interstitial B in the Σ5 (210)[001] symmetric tilt GB of the L1_2 phase Al₃Sc, one solute atom per 1.12 nm² | RPBE (remark: not checked against measurements) | interstitial segregation energy from bulk Al₃Sc at the lowest-energy segregation site (negative if exothermic) -0.71 eV